First-principles data

Within r2SCAN meta-GGA, Hf<sub>4</sub>CuGe in #97 is found to have a principal EFG component V<sub>zz</sub> at the Hf site of 10.1 ×10²¹ V/m², an asymmetry parameter of the electric field gradient at Hf of 0.42, a magnitude of the Hf quadrupole coupling constant of 824 MHz, a highest ν<sub>NQR</sub>(Hf) of 173 MHz, a principal EFG component V<sub>zz</sub> at the Cu site of -0.31 ×10²¹ V/m² and an asymmetry parameter of the electric field gradient at Cu of 0.00.